Calculated properties

tetragonal spinel Cu2GeO4 was studied in r2SCAN, where its Ge quadrupolar coupling magnitude equals 2.50 MHz, its position of the highest-frequency peak in the germanium NQR spectrum equals 0.417 MHz, its principal component of the electric field gradient at the oxygen site equals 10.5 ×10²¹ V/m², its quadrupole asymmetry parameter for oxygen equals 0.68, its O quadrupolar coupling magnitude equals 6.50 MHz and its position of the highest-frequency peak in the oxygen NQR spectrum equals 1.81 MHz.